First-principles data

LDA run on WMo₂(0001) surface [P-3m1], t_film = 8.2 Å finished: work function = 4.4 eV
PBE run on Au3Cu [Pm-3m], (111) surface, 4.6 Å film finished: work function = 5.2 eV
vdW-DF-cx run on PtPdSi₂(010) surface [Pmc2₁], t_film = 6.1 Å finished: work function = 4.9 eV
PBEsol run on B20 PtAl(001) surface, t_film = 4.9 Å finished: work function = 4.8 eV
LDA run on KPtS₆I(11-20) surface [P312], t_film = 9.2 Å finished: work function = 5.4 eV
r2SCAN run on FeCoNi₂(110) surface [Pmmm], t_film = 6.0 Å finished: work function = 5.0 eV
RPBE run on Pt2GeSi [Pmn21], (100) surface, 5.4 Å film finished: work function = 4.6 eV
PBE run on galena (PbS) [Fm-3m], (110) surface plane, t_film = 6.4 Å finished: work function = 4.3 eV; vs measured: PbS (Fm-3m): work function = 4.8 eV
LDA run on SnGeSb₄Se₈, Si_Sb (site 3 of 4) in a sheet, with 25% silicon (remark: doubtful) finished: work function = 5.2 eV
PBEsol run on PbSi₂Ge₃(010) surface [Imm2], t_film = 18.3 Å finished: work function = 4.7 eV
PBEsol run on Ti₂TaW₃(11-20) surface [P3m1], t_film = 4.5 Å finished: work function = 4.6 eV
PBE run on ordered Hf₀.₅Zr₀.₅C(11-20) surface [R-3m], t_film = 8.3 Å finished: work function = 3.6 eV
r2SCAN+rVV10 run on CoWP(001) surface [Pnma], t_film = 13.4 Å finished: work function = 4.4 eV
LDA run on AlAs, film, in (001) orientation,, ~8 Å thick, outermost Al replaced by Ga finished: work function = 4.9 eV
PBEsol run on PtGa [P213], (001) surface, 9.9 Å film finished: work function = 4.7 eV
r2SCAN+D4 run on Al, (111) film, about 12 Å thick, with Sb for the outermost Al finished: work function = 4.1 eV